Simulation summary

We ran PBE0-D3(BJ) on r2SCAN+rVV10 geometries on the reaction Si-O + HCl → Si-Cl + H-O of one molecule with one Si-O bond in Hf₂Si₂O₅N₂ in non-crystalline form (representative scissile bond of 1.67 Å, attacked Si center bearing 2 O and 2 N, departing O 2-fold coordinated by Si with a bond angle of 129°) (remark: a learned potential made the glass) and found that its theoretical gap of the cell at Γ (before the molecule comes) is 4.85 eV, its theoretical gap of the cell at Γ (with the molecule beside it, before it reacts) is 4.82 eV and its theoretical gap of the cell at Γ (in the product) is 4.77 eV.